{"compound": "initially bare MgO(100), after replacing 5.7 O per nm² by S", "system": "1.41 nm² cell", "method": "r2SCAN+rVV10", "remark": "a rebuilt layer, which a real surface needn't reach; from a provisional projection", "bond-averaged S-Mg ICOHP for added S atoms with Mg coordination number 4 [eV]": -1.61, "mean S-Mg bond order (ICOBI) for added S bonded to 4 Mg": 0.24}